BLYP gives γ-Sn3N4 a formation energy from the elements of 0.47 eV per atom.
GGA-PBE predicts that fluorite-type BaF2 has a formation energy from the elements of -3.90 eV per atom. Measurements on it find a formation enthalpy of -287 kcal/mol (fluorite type, 298 K).